{"formula": "monoclinic Mg3Cd5Hg2S2Se8", "sg": "Pm", "xc": "PET-OMAD-S (machine-learned potential)", "volume per atom [Å3/atom]": 26.9}